Simulation summary

hexagonal AlW2N (space group P6_3/mmc), -2% biaxial strain in the (11-20) plane by GGA-PBE -> lattice constant a 2.811 Å, lattice constant c 14.59 Å, density 13.31 g/cm³, mean distance to the nearest neighbour 2.307 Å, shortest distance from Al to its first shell of neighbours 2.732 Å, longest distance from Al to its first shell of neighbours 2.903 Å
cubic MgCu (space group Pm-3m) by GGA-PBEsol (remark: without LO-TO splitting) -> highest zone-center phonon frequency 244 cm⁻¹
Nb2S3Se, sheet by GGA-PBEsol (remark: doubtful) -> work function 5.89 eV
infinite-layer FeCaO2 (space group P4/mmm) by GGA-PBEsol -> density of states within about 0.2 eV of the Fermi level 0.456 states/eV per atom, mean Fermi velocity 3.778 10⁵ m/s, spin polarisation near the Fermi level -56.79 %, largest spin moment on one atom 2.546 μB
trigonal Ti2Si3C5 (space group P3m1), -1% uniaxial strain along [0001] by GGA-PBEsol (remark: doubtful) -> mean electronic relative permittivity 11.69, long-wavelength refractive index (mean over directions) 3.420
monoclinic VCd2AsO7 (space group C2/m), +1.8% shear strain between [100] and [010] by PET-OMat-S (machine-learned potential) -> energy relative to the unstrained cell 0.500 meV/atom, shear stress 0.620 GPa
rhombohedral sodium bismuth sulfide (space group R-3m), -1.6% biaxial strain in the (0001) plane by GGA-PBEsol -> static dielectric constant 33.9
Ga2AlAs3 (space group P3m1) by GFN1-xTB (tight binding) (remark: without LO-TO splitting) -> highest zone-center phonon frequency 329 cm⁻¹